First-principles data

With r2SCAN+rVV10, we obtain for rearranged OH-terminated amorphous Al2O3 with 3.6 OH/nm² replaced by Cl (periodic surface cell, 1.11 nm² in area) (remark: a rebuilt layer, which a real surface needn't reach; one patch of a glass that a learned potential made) a broken back-bond count per simulation cell of 7.